First-principles data

| compound | space group | method | remark | formation energy from the elements [eV atom⁻¹] |
|---|---|---|---|---|
| Hf2NbTaTiC5 | Imm2 | SCAN | doubtful: it includes the strain energy of another functional's geometry | -0.9 |